According to r²SCAN, an O atom (bonded to 1 In and 2 Ga; 3.49 Å from the defect) at an O vacancy (charge +2; the missing O was bonded to 1 In and 3 Ga; nearest metals Ga at 1.8 Å, Ga at 2.3 Å, In at 2.8 Å, Ga at 3.2 Å and Ga at 3.5 Å) in amorphous In-Ga oxide (In:Ga = 1:2) (remark: such values missed their lab check; a learned potential made the glass) has a ¹⁷O C_Q of 4.21 MHz and an asymmetry parameter η of the electric field gradient tensor of 0.57.
According to LAK on r²SCAN geometries, an O atom (bonded to 3 Ga; 3.59 Å from the defect) at interstitial H (charge -1; as H on metal; nearest metals Zn at 1.6 Å, Zn at 1.8 Å, Ga at 3.1 Å, Ga at 3.1 Å and Zn at 3.3 Å) in amorphous oxide of Ga and Zn in the atomic ratio 1:1 (remark: such values missed their lab check; a learned potential made the glass; usually not the lowest form at this charge) has a ¹⁷O C_Q of 4.85 MHz.
According to LAK on r²SCAN geometries, an O atom (bonded to 1 In, 1 Ga and 2 Zn; 2.94 Å from the defect) at an O vacancy holding one H (charge -1; as H on metal; the missing O was bonded to 1 In, 2 Ga and 1 Zn; nearest metals In at 1.6 Å, Ga at 2.0 Å, Ga at 2.1 Å, Zn at 2.7 Å and Ga at 3.5 Å) in amorphous oxide with a metal composition of In:Ga:Zn = 2:3:1 (remark: such values missed their lab check; a learned potential made the glass; it may ionize in a larger cell; metals trap two of the electrons, and in HSE06 such forms are almost never as stable as charge +1) has a ¹⁷O C_Q of -1.02 MHz.
According to LAK on r²SCAN geometries, an O atom (bonded to 1 In and 2 Ga; 2.66 Å from the defect) at an O vacancy (charge 0; the missing O was bonded to 2 In and 2 Ga; nearest metals Ga at 1.3 Å, In at 1.9 Å, In at 2.2 Å, Ga at 2.6 Å and Ga at 3.6 Å) in amorphous oxide of In and Ga in the atomic ratio 1:1 (remark: such values missed their lab check; a learned potential made the glass) has a ¹⁷O C_Q of 5.20 MHz.
At the LAK on r²SCAN geometries level, an O atom (bonded to 2 In and 1 Ga; 3.26 Å from the defect) at interstitial H (charge -1; as a hydroxyl; nearest metals Ga at 2.4 Å, Zn at 2.4 Å, Ga at 2.5 Å, Ga at 2.5 Å and In at 2.8 Å) in amorphous In-Ga-Zn oxide (In:Ga:Zn = 1:4:1) (remark: such values missed their lab check; a learned potential made the glass; metals trap two of the electrons, and in HSE06 such forms are almost never as stable as charge +1) shows a ¹⁷O C_Q of 4.38 MHz.
According to LAK on r²SCAN geometries, an O atom (bonded to 2 Ga and 1 Zn at 1.86 to 1.94 Å) in amorphous oxide of Ga and Zn in the atomic ratio 5:1 (defect-free, quenched sample 3) (remark: such values missed their lab check; a learned potential made the glass) has a ¹⁷O C_Q of 4.00 MHz.
According to LAK on r²SCAN geometries, an O atom (bonded to 2 Ga and 1 Zn; 1.86 Å from the defect) at interstitial H (charge +1; as a hydroxyl; nearest metals Zn at 2.4 Å, In at 2.5 Å, Zn at 2.5 Å, Ga at 2.6 Å and Zn at 2.7 Å) in amorphous oxide with a metal composition of In:Ga:Zn = 3:2:1 (remark: such values missed their lab check; a learned potential made the glass) has a ¹⁷O C_Q of 3.89 MHz.
According to LAK on r²SCAN geometries, an O atom (bonded to 3 In at 2.14 to 2.28 Å) in amorphous oxide of In and Ga in the atomic ratio 3:1 (defect-free, quenched sample 6) (remark: such values missed their lab check; a learned potential made the glass; the sign means little, as η is near 1) has a ¹⁷O C_Q of -3.06 MHz.